Computed values

The band of the antisymmetric Si-Cl stretch of Cl bonded to Si (2 modes per cell) at the reacting site after the step Si-H* + SiCl4 → Si-SiCl3* + HCl on Si(100)-(2×1)-H phase with all dimers doubly occupied as H–Si–Si–H (1.2 nm² supercell) was studied in DFT (PBEsol) (remark: the product may have lower forms), where its mean length of the stretching bonds equals 2.054 Å.

Within rev-vdW-DF2, the band of the O-H stretch of hydrogen-bonded OH bonded to Si (the higher in wavenumber of 2 such; one mode per cell) at the reacting site after the step O-H* + Hf(MeCp)2Me(OMe) → O-Hf(MeCp)2(OMe)* + CH4 on OH-terminated α-cristobalite SiO2(101) with 4.9 single Si-OH groups per nm² (1.6 nm² supercell) (remark: the product may have lower forms) is found to have a mean length of the stretching bonds of 0.987 Å.